compound  space group  case  functional  remark  result
Ga2NiRh3  P-3m1  (11-20)-oriented surface, 4.2 Å thick film  HSE06  -  theoretical VBM–CBM gap 0.0 eV
Na2PdSe2  Cmc21  Cl substituting for Se (site 2 of 2), 12.5% Cl  r2SCAN  doubtful  cell spin magnetic moment 0.333 μ_B; largest atomic spin magnetic moment 0.108 μ_B
FeZrSb  P63mc  (11-20)-oriented surface, 4.3 Å thick film  PBEsol  -  magnetization M 0.5 μB per atom
Pd2WHfSi2  Pmn21  -  SCAN+rVV10  -  average volume per atom 15 Å^3/atom
In7AsSb6  I-4m2  neutral Sb self-interstitial, 28 atoms per supercell, pure elements as reference  PBEsol  -  energy of formation 1.9 eV
Y3Ge2  P4/mbm  (100)-oriented surface, 11.3 Å thick film  PBEsol  -  density of states N(E) averaged over approximately EF ± 0.2 eV 1.008 states/eV per atom
Co3Ti  R-3m  (0001)-oriented surface, 12.3 Å thick film  PBEsol  doubtful  surface energy γ 2.6 J/m^2
Cu2LaO4  I41/a  -  PBEsol  -  density of states N(E) averaged over approximately EF ± 0.4 eV 0.402 states/eV per atom; spin polarization near EF 10.04 %; largest atomic spin magnetic moment 0.219 μ_B
AlPtHf  P-62c  Pd incorporated on the Pt sublattice (9-fold site), 1 in every 12 substituted  r2SCAN  -  density of states N(E) averaged over approximately EF ± 0.4 eV 0.361 states/eV per atom
CoZr3Hf3Sb2  P-62m  -  r2SCAN  -  enthalpy of formation -0.6 eV atom⁻¹
NbScGe  -  (001)-oriented film, ≈7-Å-thick layer with the outermost Sc substituted by La, indices in the ordered crystal's lattice basis  WC  -  density of states N(E) averaged over approximately EF ± 0.2 eV 0.932 states/eV per atom
In6AlSb7  Imm2  neutral In vacancy (site 2 of 3), 28-atom cell  TM  doubtful  cell spin magnetic moment 0.049 μ_B; largest atomic spin magnetic moment 0.008 μ_B